Re-doped (10-11)[1-210] symmetric tilt GB in hcp Ru, replacing the least crowded ruthenium atom, one solute atom for every 0.66 nm² | r²SCAN (remark: this method missed its lab check) | solute segregation energy, referenced to a substitutional site in bulk Ru (negative values favour segregation) -0.07 eV
Mg at the Ru(0001)/TiN(111) coincidence interface with N-terminated TiN, solute on the most compressed Ru site, one per 1.01 nm², 16:13 cell match, 13.9° rotation, TiN strain 0.3% and 0.3% | r²SCAN (remark: not checked against measurements; an idealized interface, with no sites tried inside the TiN) | solute segregation energy, referenced to a substitutional site in bulk Ru (negative values favour segregation) -1.86 eV